compound & symmetry & system & theory & remark & result \\
\hline
Sr3BaSb2O & I4mm & (100) slab, 9.9 Å thick & r2SCAN & - & γ_surf 0.74 J/m^2 \\
InAlScYN4 & P2/m & - & r²SCAN+rVV10 & - & m_h* (harmonic average over directions) 0.833 m_e; mixing energy relative to YSc2InN4 and YAl2InN4 in the P2/m structure 15.12 meV atom⁻¹ \\
IrTiO4 & Pmn21 & (010) slab, 9.1 Å thick & r2SCAN & doubtful: the average over energy may be far from the value at the Fermi level itself, and can even change the other way & near-Fermi-level density of states (DOS, window half-width ≈ 0.2 eV) 0.398 states/eV per atom \\
W4VNb5 & P4/mmm & - & PBEsol & - & near-Fermi-level density of states (DOS, window half-width ≈ 0.2 eV) 0.840 states/eV per atom; arithmetic mean of the Voigt and Reuss shear moduli 67.74 GPa; E_Hill 185.3 GPa; C11 378.1 GPa; C12 153.4 GPa; C13 170.1 GPa \\